Computed values

Within r²SCAN, hexagonal Hf<sub>3</sub>PtAl<sub>3</sub>Si<sub>2</sub> [P-62m] is found to have a volume-normalized absorption cross section of a small nanosphere in water (400–700 nm) of 12 μm²/μm³ and a volume-normalized absorption cross section of a small nanosphere in water (700–1350 nm) of 4.9 μm²/μm³.
Within r²SCAN, monoclinic Y<sub>2</sub>Cu<sub>3</sub>Zn [Cm] is found to have a volume-normalized absorption cross section of a small nanosphere in water (400–700 nm) of 26 μm²/μm³ and a volume-normalized absorption cross section of a small nanosphere in water (700–1350 nm) of 4.0 μm²/μm³.
SrYNi2In4 [Amm2] was studied in r²SCAN, where its volume-normalized absorption cross section of a small nanosphere in water (400–700 nm) equals 16 μm²/μm³ and its volume-normalized absorption cross section of a small nanosphere in water (700–1350 nm) equals 6.5 μm²/μm³.
Within r²SCAN, tetragonal Ti<sub>3</sub>Fe<sub>2</sub>Ag [P4/mmm] is found to have a volume-normalized absorption cross section of a small nanosphere in water (400–700 nm) of 13 μm²/μm³ and a volume-normalized absorption cross section of a small nanosphere in water (700–1350 nm) of 5.3 μm²/μm³.
orthorhombic CaNi<sub>2</sub>Al<sub>5</sub> [Immm] was studied in r²SCAN, where its volume-normalized absorption cross section of a small nanosphere in water (400–700 nm) equals 14 μm²/μm³ and its volume-normalized absorption cross section of a small nanosphere in water (700–1350 nm) equals 6.1 μm²/μm³.
Within r²SCAN, hexagonal DyCuAl [P-62m] is found to have a volume-normalized absorption cross section of a small nanosphere in water (400–700 nm) of 16 μm²/μm³ and a volume-normalized absorption cross section of a small nanosphere in water (700–1350 nm) of 5.5 μm²/μm³.
Within r²SCAN, orthorhombic YPd<sub>2</sub>Au<sub>5</sub> [Pbam] is found to have a volume-normalized absorption cross section of a small nanosphere in water (400–700 nm) of 19 μm²/μm³ and a volume-normalized absorption cross section of a small nanosphere in water (700–1350 nm) of 4.9 μm²/μm³.
Within r²SCAN, cubic Sc<sub>2</sub>RhGa [Fm-3m] is found to have a volume-normalized absorption cross section of a small nanosphere in water (400–700 nm) of 16 μm²/μm³ and a volume-normalized absorption cross section of a small nanosphere in water (700–1350 nm) of 10 μm²/μm³.
orthorhombic Sc<sub>2</sub>Cu<sub>2</sub>Ge<sub>3</sub> [Cmcm] was studied in r²SCAN, where its volume-normalized absorption cross section of a small nanosphere in water (400–700 nm) equals 11 μm²/μm³ and its volume-normalized absorption cross section of a small nanosphere in water (700–1350 nm) equals 4.8 μm²/μm³.
cubic Pd<sub>3</sub>S<sub>4</sub> [Fd-3m] was studied in r²SCAN, where its volume-normalized absorption cross section of a small nanosphere in water (400–700 nm) equals 20 μm²/μm³ and its volume-normalized absorption cross section of a small nanosphere in water (700–1350 nm) equals 3.6 μm²/μm³.
rhombohedral LaPt<sub>4</sub>Ga<sub>2</sub>Al [R-3m] was studied in r²SCAN, where its volume-normalized absorption cross section of a small nanosphere in water (400–700 nm) equals 23 μm²/μm³ and its volume-normalized absorption cross section of a small nanosphere in water (700–1350 nm) equals 3.4 μm²/μm³.
Within r²SCAN+rVV10, monoclinic Ca<sub>3</sub>BiP [P2/m] is found to have a volume-normalized absorption cross section of a small nanosphere in water (400–700 nm) of 8.5 μm²/μm³ and a volume-normalized absorption cross section of a small nanosphere in water (700–1350 nm) of 1.1 μm²/μm³.
Within r²SCAN, rhombohedral BaAgZn<sub>2</sub> [R3m] is found to have a volume-normalized absorption cross section of a small nanosphere in water (400–700 nm) of 33 μm²/μm³ and a volume-normalized absorption cross section of a small nanosphere in water (700–1350 nm) of 5.2 μm²/μm³.
hexagonal Ti<sub>6</sub>PtTe<sub>2</sub> [P-62m] was studied in r²SCAN, where its volume-normalized absorption cross section of a small nanosphere in water (400–700 nm) equals 13 μm²/μm³ and its volume-normalized absorption cross section of a small nanosphere in water (700–1350 nm) equals 3.9 μm²/μm³.
Within r²SCAN, Zr2Pd2Zn3 [C2/m] is found to have a volume-normalized absorption cross section of a small nanosphere in water (400–700 nm) of 19 μm²/μm³ and a volume-normalized absorption cross section of a small nanosphere in water (700–1350 nm) of 5.2 μm²/μm³.
Within r²SCAN, cubic Cr<sub>6</sub>RuSi [Pm-3] is found to have a volume-normalized absorption cross section of a small nanosphere in water (400–700 nm) of 8.7 μm²/μm³ and a volume-normalized absorption cross section of a small nanosphere in water (700–1350 nm) of 2.8 μm²/μm³.
orthorhombic Zr<sub>3</sub>Zn<sub>3</sub>Al<sub>2</sub> [Cmcm] was studied in r²SCAN, where its volume-normalized absorption cross section of a small nanosphere in water (400–700 nm) equals 17 μm²/μm³ and its volume-normalized absorption cross section of a small nanosphere in water (700–1350 nm) equals 5.1 μm²/μm³.
Within r²SCAN, ZrZn11Al [C2/m] is found to have a volume-normalized absorption cross section of a small nanosphere in water (400–700 nm) of 7.0 μm²/μm³ and a volume-normalized absorption cross section of a small nanosphere in water (700–1350 nm) of 3.6 μm²/μm³.
Within r²SCAN, tetragonal CrFeCo<sub>2</sub> [P4/mmm] is found to have a volume-normalized absorption cross section of a small nanosphere in water (400–700 nm) of 8.3 μm²/μm³ and a volume-normalized absorption cross section of a small nanosphere in water (700–1350 nm) of 2.4 μm²/μm³.
tetragonal YNi<sub>2</sub>B<sub>2</sub>C [I4/mmm] was studied in r²SCAN, where its volume-normalized absorption cross section of a small nanosphere in water (400–700 nm) equals 17 μm²/μm³ and its volume-normalized absorption cross section of a small nanosphere in water (700–1350 nm) equals 6.9 μm²/μm³.
tetragonal LaZn<sub>4</sub>Ge<sub>3</sub> [P4/mmm] was studied in r²SCAN, where its volume-normalized absorption cross section of a small nanosphere in water (400–700 nm) equals 12 μm²/μm³ and its volume-normalized absorption cross section of a small nanosphere in water (700–1350 nm) equals 3.4 μm²/μm³.
monoclinic Hf<sub>2</sub>ZnSb [P2<sub>1</sub>/m] was studied in r²SCAN, where its volume-normalized absorption cross section of a small nanosphere in water (400–700 nm) equals 13 μm²/μm³ and its volume-normalized absorption cross section of a small nanosphere in water (700–1350 nm) equals 6.2 μm²/μm³.
Within r²SCAN, Zr2GeSi [P21/m] is found to have a volume-normalized absorption cross section of a small nanosphere in water (400–700 nm) of 14 μm²/μm³ and a volume-normalized absorption cross section of a small nanosphere in water (700–1350 nm) of 5.7 μm²/μm³.
MgCuGa [Imma] was studied in r²SCAN, where its volume-normalized absorption cross section of a small nanosphere in water (400–700 nm) equals 10 μm²/μm³ and its volume-normalized absorption cross section of a small nanosphere in water (700–1350 nm) equals 2.6 μm²/μm³.